First-principles data

With SevenNet-0 (machine-learned potential), we obtain for CuMn₆N₂Zn (space group P4/mmm) (remark: without LO-TO splitting) a highest-frequency Γ mode without LO–TO splitting of 555 cm⁻¹.
With DFT (PBEsol), we obtain for Sn3C4Si3 (space group P1) a crystallographic density D_x of 5.049 g cm⁻³, a ⟨d_NN⟩ of 1.914 angstrom, a unit cell dimension a of 3.245 angstrom, a b lattice parameter of 4.598 angstrom, a unit-cell edge length c of 11.02 angstrom and a C-site bond length averaged over the 4 nearest neighbours of 1.910 angstrom.